Computed values

Formula, Case, Method, Remark, Adsorption energy E_ads (negative = exothermic) [eV]
"SiH3(OH)-adsorbed hydroxylated α-Al2O3 (0001) surface, 15.3 bridging OH groups/nm²", "molecular adsorption, coverage 0.73 nm⁻²", RPBE-D3//r2SCAN+rVV10, not checked against measurements, -0.80